Simulation summary

c-BN, oxygen-vacancy pair (O_{N}–Vac_{B}), charge -1, spin 1/2, about Cs symmetry, nucleus: B with 4 N at 1.52 to 1.59 Å, 1.52 Å from the atom with the most spin, mean of 2 alike
functional: HSE06
remark: in a test radical the isotropic part was over 25% off the all-electron value
¹¹B isotropic HFCC: -17.8 MHz
axial part b of the boron-11 hyperfine tensor (where A∥ = a + 2b): 2.95 MHz

the aqueous cleavage of the Si-N bond of Si(NHSiH3)2F-NHSiH3 (a cluster model of silicon nitride) by HF with H3O⁺, 3 further explicit waters, etchant at 1 mol/L, its parts already together, associative path
functional: LC-ωPBE-D3(BJ)/SMD//B3LYP-D4
remark: this method missed its lab check; in ωB97M-V/SMD it lies below a neighboring minimum, so is no barrier from that side
G(TS2) − G(separated reactants) for H transfer at 25 °C: -14.5 kJ/mol

N2(ads) on NiAl(100) with Al termination
functional: rev-vdW-DF2
change in zero-point vibrational energy (ZPVE) upon adsorption: 0.04 eV
Bader charge on the adsorbate (net): -2.62 e
ΔΦ_ads at an area of 1.0 nm² per adsorbate: 0.13 eV
wavenumber of the stiffest harmonic adsorbate mode: 839 cm-1

interstitial H near the interfaces of ZrO2 over SiO2 on Si(001), 2.4 Å into the amorphous ZrO2 from interface 2, the first interface of SiO2 with ZrO2, bonded to 1 O at charge +1, bonded to 2 Zr at charge -1
functional: HISS
remark: one site in one model; a metastable level in HSE06; the H stays a proton, with its electrons on the stack's own atoms; the same calculation in HSE06 missed its lab check
0/-1 CTL with respect to the VBM of Si: 0.33 eV

Si, selenium-nickel pair (Se_{Si}–Ni_{i}), charge +1, spin 1/2, about Cs symmetry, nucleus: Si with 1 Ni at 2.31 Å, 3 Si at 2.34 to 2.36 Å and 1 Se at 2.68 Å, 4.21 Å from the atom with the most spin, mean of 2 alike
functional: HSE06
remark: probably depends on the cell's size; the isotropic part lacks core polarization
isotropic hyperfine interaction with the ²⁹Si nucleus: -16.4 MHz
anisotropic HF interaction constant b for ²⁹Si (defined by A∥ = a + 2b): -10.5 MHz

fluorinated monoclinic HfO2(-111), with 18.3 F per nm², after adding 6.1 HF per nm², one impact of a neutral 50 eV Ar atom, incident along the normal, on a line that passes 1.12 Å from H 2.2 Å below the top and 0.58 Å from O 2.9 Å below the top, slab at 0 K
functional: RPBE molecular dynamics
remark: not checked against measurements; one trajectory, not a mean
number of slab bonds broken and not re-formed between the remaining atoms after relaxation: 12
number of bonds created between the surviving slab atoms after relaxation: 9

the aqueous cleavage of the Si-N bond of Si(NH2)(OH)2-NH2 (a cluster model of silicon nitride) by water (helped by H3PO4), 3 further explicit waters, etchant at 1 mol/L, associative path
functional: ωB97M-V/SMD//B3LYP-D4
remark: this method missed its lab check
G_rel of the 2nd TS (2 H transfers, T = 25 °C, zero at isolated reactants): -12.5 kJ/mol

the second transition state in the aqueous cleavage of the Si-O bond of Si(OSiH3)(OH)2-OSiH3 (a cluster model of SiO2) by H3PO4, 2 further explicit waters, etchant at 1 mol/L, associative path; at this point: H transfer
functional: ωB97M-V/SMD//B3LYP-D4
WBI(Si–O_leaving): 0.46
charge of the central Si in Knizia's intrinsic atomic orbital scheme: 1.88 e
intrinsic atomic orbital (IAO) charge of the departing oxygen: -0.90 e